DFT results

At the PBEsol level, orthorhombic Zn$_2$Cs (space group Imma) (with the lattice vectors of CsHg$_2$) shows an electronic DOS in a window of about ±0.2 eV centered on the Fermi energy of 0.546 states/eV per atom.

According to PBEsol, tetragonal Ru$_2$TaSb (space group P4/mmm) has an electronic DOS in a window of about ±0.2 eV centered on the Fermi energy of 0.859 states/eV per atom, a Fermi velocity averaged over the Fermi surface of 3.791 10⁵ m/s, a polycrystalline shear modulus in the Voigt-Reuss-Hill approximation of 61.13 GPa, a Young's modulus (Voigt–Reuss–Hill average) of 169.0 GPa, an elastic stiffness constant C$_{11}$ of 310.9 GPa and an elastic stiffness constant C$_{12}$ of 206.2 GPa.

At the LAK level, cubic MnCr$_2$Ti (space group F$\bar{4}$3m) shows an electronic DOS in a window of about ±0.2 eV centered on the Fermi energy of 0.771 states/eV per atom and a Fermi velocity averaged over the Fermi surface of 3.590 10⁵ m/s.

At the PBEsol level, tetragonal Ga$_2$AgGe (space group P4/mmm) shows an electronic DOS in a window of about ±0.2 eV centered on the Fermi energy of 0.358 states/eV per atom, a polycrystalline shear modulus in the Voigt-Reuss-Hill approximation of 8.96 GPa, a Young's modulus (Voigt–Reuss–Hill average) of 25.89 GPa, an elastic stiffness constant C$_{11}$ of 85.18 GPa, an elastic stiffness constant C$_{12}$ of 74.39 GPa and an elastic stiffness constant C$_{13}$ of 69.74 GPa.

At the r²SCAN level, In4BiSb2Se (space group I-42m) (-1% biaxial strain in the (100) plane) shows an electronic DOS in a window of about ±0.2 eV centered on the Fermi energy of 0.254 states/eV per atom, a strain energy of 0.941 meV/atom and a half-trace of the in-plane stress tensor (compression negative) of -0.422 GPa.

At the LDA level, hexagonal Al$_3$Pt$_2$Sc (space group P6/mmm) (with the lattice vectors of YPt$_2$Al$_3$) shows an electronic DOS in a window of about ±0.2 eV centered on the Fermi energy of 0.454 states/eV per atom.

At the PBEsol level, tetragonal AgCu$_2$Pd (space group P4/mmm) shows an electronic DOS in a window of about ±0.2 eV centered on the Fermi energy of 0.266 states/eV per atom, a polycrystalline shear modulus in the Voigt-Reuss-Hill approximation of 48.49 GPa, a Young's modulus (Voigt–Reuss–Hill average) of 132.1 GPa, an elastic stiffness constant C$_{11}$ of 221.2 GPa, an elastic stiffness constant C$_{12}$ of 113.3 GPa and an elastic stiffness constant C$_{13}$ of 149.6 GPa.

According to LAK, monoclinic PtSnTe$_4$ (space group P2/m) has an electronic DOS in a window of about ±0.2 eV centered on the Fermi energy of 0.403 states/eV per atom.

At the PBEsol level, trigonal NiPtSi (space group P3m1) ([1$\bar{1}$00] axis strained uniaxially by +2.4%) shows an electronic DOS in a window of about ±0.2 eV centered on the Fermi energy of 0.420 states/eV per atom, a polarization-averaged intraband plasma energy of 5.345 eV, a directionally averaged resistivity–mean free path product of 10.81 10⁻¹⁶ Ω m², a strain energy of 3.983 meV/atom and a uniaxial stress (tension positive) of 3.972 GPa.

According to AM05, hexagonal Ag$_2$Pt$_3$Sr (space group P6/mmm) has an electronic DOS in a window of about ±0.2 eV centered on the Fermi energy of 0.359 states/eV per atom.

According to AM05, Ba2Au2Sn (space group Immm) (-1.5% biaxial strain in the (100) plane) has an electronic DOS in a window of about ±0.2 eV centered on the Fermi energy of 0.350 states/eV per atom.

According to PBEsol+SOC, V2MoS5Te (space group P3m1) has an electronic DOS in a window of about ±0.2 eV centered on the Fermi energy of 0.478 states/eV per atom, a max. atomic spin moment m$_s$ of 0.690 Bohr magnetons and a largest orbital moment magnitude on any atom of 0.011 Bohr magnetons.

According to rev-vdW-DF2, tetragonal SnAu$_2$Sc (space group I4/mmm) has an electronic DOS in a window of about ±0.2 eV centered on the Fermi energy of 0.364 states/eV per atom and a Fermi velocity averaged over the Fermi surface of 8.808 10⁵ m/s.

According to LDA, rhombohedral ZrAlCN (space group R3m) has an electronic DOS in a window of about ±0.2 eV centered on the Fermi energy of 0.051 states/eV per atom.

According to AM05, tetragonal In$_2$Ag (space group P4/mmm) has an electronic DOS in a window of about ±0.2 eV centered on the Fermi energy of 0.327 states/eV per atom.

According to LDA+U, tetragonal NiCoTe$_2$O$_2$ (space group P4mm) ((001)-plane biaxial strain: -1.2%) has an electronic DOS in a window of about ±0.2 eV centered on the Fermi energy of 0.665 states/eV per atom, a spin polarization near E$_F$ of 0.75 % and a max. atomic spin moment m$_s$ of 2.083 Bohr magnetons.

According to AM05, trigonal Zn$_2$CaBaSi$_2$ (space group P$\bar{3}$m1) (with the lattice vectors of BaCaZn$_2$Ge$_2$) has an electronic DOS in a window of about ±0.2 eV centered on the Fermi energy of 0.189 states/eV per atom.

According to rev-vdW-DF2, trigonal Zr$_3$C$_2$ (space group P$\bar{3}$m1) ((11$\bar{2}$0)-plane biaxial strain: +1.5%) has an electronic DOS in a window of about ±0.2 eV centered on the Fermi energy of 0.499 states/eV per atom, a strain energy of 6.512 meV/atom and a half-trace of the in-plane stress tensor (compression negative) of 4.399 GPa.

According to r²SCAN, CrCuTe4 (space group P2/m) has an electronic DOS in a window of about ±0.2 eV centered on the Fermi energy of 0.286 states/eV per atom, a spin polarization near E$_F$ of -23.27 % and a max. atomic spin moment m$_s$ of 3.173 Bohr magnetons.

At the PBEsol level, tetragonal GaZr (space group P4/mmm) (with the lattice vectors of ZrAl) shows an electronic DOS in a window of about ±0.2 eV centered on the Fermi energy of 0.662 states/eV per atom, a Fermi velocity averaged over the Fermi surface of 5.494 10⁵ m/s, a polarization-averaged intraband plasma energy of 5.799 eV, a free-carrier plasma energy in the ab plane of 6.241 eV, an intraband plasma frequency ω$_p$ (E ∥ c) of 4.794 eV and a directionally averaged resistivity–mean free path product of 9.494 10⁻¹⁶ Ω m².

According to PBEsol, tetragonal Al$_4$NiSi (space group P4/mmm) has an electronic DOS in a window of about ±0.2 eV centered on the Fermi energy of 0.318 states/eV per atom.

According to r²SCAN, hexagonal TaYN$_2$ (space group P6$_3$/mmc) (with the lattice vectors of ScTaN$_2$) has an electronic DOS in a window of about ±0.2 eV centered on the Fermi energy of 0.026 states/eV per atom.

According to WC, tetragonal Mo$_2$Si (space group P4/nmm) has an electronic DOS in a window of about ±0.2 eV centered on the Fermi energy of 0.761 states/eV per atom.

According to HSE12+SOC, trigonal Ti$_2$NbC$_2$N (space group P3m1) (with the lattice vectors of HfTi$_2$C$_2$N) has an electronic DOS in a window of about ±0.2 eV centered on the Fermi energy of 0.229 states/eV per atom.